Within r²SCAN+rVV10, MoOCl4 adsorbed on a full inhibitor layer of butanal (bound by butanal → C4H7O* + ½ H2; 5.6 per nm²), less one molecule per cell, on TiN(100) (clean surface) (simulation cell cross-section 1.78 nm²) (remark: its electronic state is in doubt; the adsorbed precursor is ionized, so this holds only at about one per cell) is found to have a minimum Mo(molecule)–H(inhibitor) distance of 2.90 angstrom, a z(Mo, precursor) − z(top heavy atom, undisturbed layer) of 0.1 angstrom and a net QTAIM (Bader) charge of the adsorbed species of -0.83 e.